Calculated properties

Ag2LiCl2Br (space group P3m1, No. 156), (11-20) face, 7.7 Å thick layer / LAK (remark: doubtful: it includes the strain energy of another functional's geometry) / γ_surf 0.3 J/m2
zinc-blende InAs, (110) face, 8.8 Å thick layer / PET-MAD-S 1.6 (machine-learned potential) / γ_surf 0.6 J/m2 [measured: surface energy = 0.43 J/m² (single crystal, (110) face, indentation)]
LiBeBO3 (space group P-1, No. 2), (010) face, 4.0 Å thick layer / GGA-PBE (remark: doubtful: it includes the strain energy of another functional's geometry) / γ_surf 1.4 J/m2
ordered Ba0.5Sr0.5PtSb3 (space group Amm2, No. 38), (110) face, 8.0 Å thick layer / GGA-PBE / γ_surf 0.3 J/m2
fcc Cu, (111) face, 22.6 Å thick layer / MACE-MPA-0 (machine-learned potential) / γ_surf 1.2 J/m2 [measured: Cu (Fm-3m): mean surface energy = 1.65 J/m² (solid-vapour)]
NiFe (space group C2/m), (100) surface, 4.1 Å film / r²SCAN (remark: doubtful: it includes the strain energy of another functional's geometry) / γ_surf 2.1 J/m2
HgMg3S2Te2 (space group P3m1), (11-20) surface, 4.3 Å film / PET-OMat-S+D3(BJ) (machine-learned potential) / γ_surf 0.4 J/m2
Hf2Al3 (space group Fdd2, No. 43), (100) face, 7.1 Å thick layer / DFT-LDA (remark: doubtful: it includes the strain energy of another functional's geometry) / γ_surf 2.1 J/m2
Mg2AsI (space group R3m, No. 160), (11-20) face, 4.4 Å thick layer / LAK (remark: doubtful: it includes the strain energy of another functional's geometry) / γ_surf 0.3 J/m2
TiSiO4 (space group C2/m), (100) surface, 4.4 Å film / MACE-MPA-0 (machine-learned potential) / γ_surf 1.0 J/m2
InBP2 (space group P3m1, No. 156), (11-20) face, 7.3 Å thick layer / WC (remark: doubtful: it includes the strain energy of another functional's geometry) / γ_surf 0.2 J/m2
anhydrite (CaSO4), (100) face, 10.5 Å thick layer / GGA-PBEsol / γ_surf 0.3 J/m2
C54 TiGe2, (010) face, 8.5 Å thick layer / SevenNet-0 (machine-learned potential) / γ_surf 0.8 J/m2
Sc4AlN5 (space group I4/mmm), (110) surface, 8.8 Å film / GGA-PBE (remark: doubtful: it includes the strain energy of another functional's geometry) / γ_surf 1.1 J/m2
ordered Ge0.5Si0.5O2 (space group Cmmm, No. 65), (100) face, 6.1 Å thick layer / DFT-LDA (remark: doubtful: it includes the strain energy of another functional's geometry) / γ_surf 1.3 J/m2
W2MoSi6 (space group Fmmm), (100) surface, 4.6 Å film / PET-OMat-S (machine-learned potential) / γ_surf 2.0 J/m2